DFT results

We ran MS2 on Cu<sub>3</sub>NbSeTe<sub>3</sub> (R3m, no. 160) and found that its cell volume per atom is 24 Å^3/atom.

When CoMoN2 (P63mc) is calculated with r2SCAN meta-GGA (remark: without LO-TO splitting), the ω<sub>max</sub>(Γ) is 834 cm^-1.

We ran r2SCAN meta-GGA on Zn3CoN (P4/mmm) (+1% uniaxial strain along [001]) and found that its frequency of the lowest Γ-point optical mode (negative values denote imaginary frequencies) is -108.1 cm^-1.

When RbKNb2O6 (I4mm) is calculated with r2SCAN meta-GGA, the formation energy per atom is -2.7 eV/atom.